Simulation summary

We ran r2SCAN meta-GGA on YMo₂Fe₂ (I4/mmm) and found that its colour CIELAB (L*) is 81, its colour CIELAB (a*) is -3, its colour CIELAB (b*) is -2 and its colour CIELAB (C*) is 4.
When ScMgNi (Cmcm) is calculated with r2SCAN meta-GGA, the colour CIELAB (L*) is 82, the colour CIELAB (a*) is 2, the colour CIELAB (b*) is 5 and the colour CIELAB (C*) is 5.
We ran r2SCAN meta-GGA on La₂YPd₂AgIn₃ (Amm2) and found that its colour CIELAB (L*) is 79, its colour CIELAB (a*) is -3, its colour CIELAB (b*) is 6 and its colour CIELAB (C*) is 6.
We ran r2SCAN meta-GGA on C15 HoIr₂ and found that its colour CIELAB (L*) is 85, its colour CIELAB (a*) is 2, its colour CIELAB (b*) is 0.00 and its colour CIELAB (C*) is 2.
When LaYSe₂ (R-3m) is calculated with r2SCAN+rVV10, the colour CIELAB (L*) is 69, the colour CIELAB (a*) is 0.00, the colour CIELAB (b*) is 32 and the colour CIELAB (C*) is 32.
When Sc₄AuSbO (Cmcm) is calculated with r2SCAN meta-GGA, the colour CIELAB (L*) is 71, the colour CIELAB (a*) is 5, the colour CIELAB (b*) is 10 and the colour CIELAB (C*) is 11.
We ran r2SCAN meta-GGA on Ca₄Pt₃Ag (Pmm2) and found that its colour CIELAB (L*) is 75, its colour CIELAB (a*) is 4, its colour CIELAB (b*) is 0.00 and its colour CIELAB (C*) is 4.
We ran r2SCAN+rVV10 on Y₈GeAs₃Te₃ (R-3m) and found that its colour CIELAB (L*) is 59, its colour CIELAB (a*) is 5, its colour CIELAB (b*) is -6 and its colour CIELAB (C*) is 8.
We ran r2SCAN+U on Ni2MnIrO8 (Cmmm) and found that its colour CIELAB (L*) is 64, its colour CIELAB (a*) is 2, its colour CIELAB (b*) is 9 and its colour CIELAB (C*) is 9.
We ran r2SCAN meta-GGA on Ba₅SrZn₆ (Cmmm) and found that its colour CIELAB (L*) is 82, its colour CIELAB (a*) is -2, its colour CIELAB (b*) is -6 and its colour CIELAB (C*) is 6.
We ran r2SCAN meta-GGA on Ru₅Rh (Amm2) and found that its colour CIELAB (L*) is 88, its colour CIELAB (a*) is -2, its colour CIELAB (b*) is -1 and its colour CIELAB (C*) is 2.
We ran r2SCAN meta-GGA on Sc₃InS (Pm-3m) and found that its colour CIELAB (L*) is 80, its colour CIELAB (a*) is -4, its colour CIELAB (b*) is 7 and its colour CIELAB (C*) is 8.
When Sr₂Au₃Ga₅ (Ibam) is calculated with r2SCAN meta-GGA, the colour CIELAB (L*) is 85, the colour CIELAB (a*) is -2, the colour CIELAB (b*) is 7 and the colour CIELAB (C*) is 8.
When MgIn5 (P4/mmm) is calculated with r2SCAN meta-GGA, the colour CIELAB (L*) is 96, the colour CIELAB (a*) is 0.00, the colour CIELAB (b*) is 0.00 and the colour CIELAB (C*) is 0.00.
When CaHfAsP (R3m) is calculated with r2SCAN meta-GGA, the colour CIELAB (L*) is 73, the colour CIELAB (a*) is -5, the colour CIELAB (b*) is 19 and the colour CIELAB (C*) is 20.
When Y₂Ti₂Ge₂C (I4/mmm) is calculated with r2SCAN meta-GGA, the colour CIELAB (L*) is 76, the colour CIELAB (a*) is -1, the colour CIELAB (b*) is 2 and the colour CIELAB (C*) is 2.
We ran r2SCAN meta-GGA on CoRhAs (F-43m) and found that its colour CIELAB (L*) is 81, its colour CIELAB (a*) is 2, its colour CIELAB (b*) is 7 and its colour CIELAB (C*) is 7.
We ran r2SCAN meta-GGA on CaPdAuGe₂ (I-4m2) and found that its colour CIELAB (L*) is 73, its colour CIELAB (a*) is 5, its colour CIELAB (b*) is 3 and its colour CIELAB (C*) is 6.
When Sr₇Nb₆O₂₁ (R-3) is calculated with r2SCAN meta-GGA, the colour CIELAB (L*) is 35, the colour CIELAB (a*) is -3, the colour CIELAB (b*) is -9 and the colour CIELAB (C*) is 10.
When Sc4AgIn3 (P4/mmm) is calculated with r2SCAN meta-GGA, the colour CIELAB (L*) is 76, the colour CIELAB (a*) is -1, the colour CIELAB (b*) is 0.00 and the colour CIELAB (C*) is 1.
We ran r2SCAN meta-GGA on Lu₃Tl₅ (Cmcm) and found that its colour CIELAB (L*) is 84, its colour CIELAB (a*) is 1, its colour CIELAB (b*) is 3 and its colour CIELAB (C*) is 3.
We ran r2SCAN meta-GGA on RhPt₄Cu₃ (I4/mmm) and found that its colour CIELAB (L*) is 88, its colour CIELAB (a*) is -1, its colour CIELAB (b*) is 3 and its colour CIELAB (C*) is 4.
We ran r2SCAN+rVV10 on Ca3LaSe4 (I4/mmm) and found that its colour CIELAB (L*) is 37, its colour CIELAB (a*) is 1, its colour CIELAB (b*) is -13 and its colour CIELAB (C*) is 13.
We ran r2SCAN+rVV10 on Ta2NiSe4S2 (C2/m) and found that its colour CIELAB (L*) is 66, its colour CIELAB (a*) is 1, its colour CIELAB (b*) is 0.00 and its colour CIELAB (C*) is 1.
When Ag3AlSn (P21/m) is calculated with r2SCAN meta-GGA, the colour CIELAB (L*) is 89, the colour CIELAB (a*) is -1, the colour CIELAB (b*) is 3 and the colour CIELAB (C*) is 3.
When La2GeS (I41/amd) is calculated with r2SCAN+rVV10, the colour CIELAB (L*) is 63, the colour CIELAB (a*) is 3, the colour CIELAB (b*) is -1 and the colour CIELAB (C*) is 3.
When Hf₂Cu₂Zn (P4/mbm) is calculated with r2SCAN meta-GGA, the colour CIELAB (L*) is 77, the colour CIELAB (a*) is 1, the colour CIELAB (b*) is 2 and the colour CIELAB (C*) is 2.
We ran r2SCAN meta-GGA on SrPdGe (P2₁3) and found that its colour CIELAB (L*) is 77, its colour CIELAB (a*) is -3, its colour CIELAB (b*) is -1 and its colour CIELAB (C*) is 3.
When Ba₂Pd₂Si (Fdd2) is calculated with r2SCAN meta-GGA, the colour CIELAB (L*) is 75, the colour CIELAB (a*) is 5, the colour CIELAB (b*) is 8 and the colour CIELAB (C*) is 10.
We ran r2SCAN meta-GGA on Pd₄SbAs (Cmc2₁) and found that its colour CIELAB (L*) is 80, its colour CIELAB (a*) is 1, its colour CIELAB (b*) is 2 and its colour CIELAB (C*) is 2.
We ran r2SCAN+U on EuMoF6 (R-3) and found that its colour CIELAB (L*) is 23, its colour CIELAB (a*) is -1, its colour CIELAB (b*) is -3 and its colour CIELAB (C*) is 3.
We ran r2SCAN meta-GGA on NbCo₄Ag (F-43m) and found that its colour CIELAB (L*) is 80, its colour CIELAB (a*) is 4, its colour CIELAB (b*) is -1 and its colour CIELAB (C*) is 4.